Simulation summary

periclase (MgO), (001) surface, film 10.5 angstroms in thickness / SCAN (remark: doubtful: it includes the strain energy of another functional's geometry) / γ_surf: 1.16 J m⁻² [experiment: surface energy 1.15 J/m² (rock-salt, (001) face)]
ZrTaIr2Si2(100) in Pmn2_1, film 7.8 angstroms in thickness / DFT (PBE) / mean nearest-neighbour distance: 2.471 Å / slab thickness between the outermost nuclei: 6.346 Å / shortest nearest-neighbor distance: 2.306 Å